With HSE06, we obtain for CdHg3Zn4Se8 [R3m] (remark: doubtful: it includes the strain energy of another functional's geometry) a ΔE_mix vs. R3m CdZnSe2 and R3m HgZnSe2 of 0.134 meV per atom.